ZrNbC$_2$ (space group P4/mmm, tetragonal); DFT-PBEsol; DOS within ~0.2 eV of E$_F$ 0.310 states/eV per atom; Fermi-surface average of v$_F$ 6.696 10⁵ m/s; isotropic shear modulus μ (Hill approximation) 201.4 GPa; polycrystalline Young's modulus (Hill) 486.4 GPa; elastic stiffness coefficient c$_{11}$ 528.3 GPa; elastic stiffness coefficient c$_{12}$ 188.2 GPa [experimental value: Zr0.5Nb0.5C (alloy, Fm-3m): Young's modulus 451 GPa (before irradiation)]
B2 ZrPd; DFT-PBE; atomic volume 18.8 Å³/atom
TaNb$_3$C$_3$ (space group R3m, rhombohedral), +1.5% biaxial strain in the (0001) plane, other dimensions held; MACE-MPA-0 (machine-learned potential); E(ε) − E(0) 11.29 meV atom⁻¹; average in-plane normal stress (+ tensile, − compressive) 9.232 GPa
Cu$_4$SnN$_4$ (space group P$\bar{4}$3m, cubic); PET-OMat-S (machine-learned potential); isotropic shear modulus μ (Hill approximation) 51.57 GPa; polycrystalline Young's modulus (Hill) 138.0 GPa; elastic stiffness coefficient c$_{11}$ 211.9 GPa; elastic stiffness coefficient c$_{12}$ 106.3 GPa; elastic stiffness coefficient c$_{44}$ 50.77 GPa